{"formula": "bare, unpassivated (001) surface of the C54 polymorph of TiSi₂", "case": "Se atom (in HSe; bonded to H, and to Si and Ti of the surface) of reacted H2Se (split into HSe (on Si and Ti) and H (on Si and Ti)), surface concentration Γ = 0.64 nm⁻²", "xc": "r2SCAN ΔSCF on r2SCAN+rVV10 geometries", "remark": "not checked against measurements; the thin slab distorts; the surface is metastable, as it has a lower form; other products may be lower", "work-function-corrected Se 3d5/2 binding energy shift vs. Se with 2 bonded H neighbours in H₂Se vapour (Φ of the adsorbate-free surface added) [eV]": -3.86, "initial-state Se 3d5/2 binding energy shift (vs. Se bound to 2 H in gaseous H₂Se, work function of the adsorbate-free surface added) [eV]": -0.10, "final-state (FS) term of the Se 3d5/2 CLS (ref. Se bound to 2 H in H₂Se gas, adsorbate-free surface WF added) [eV]": -3.76}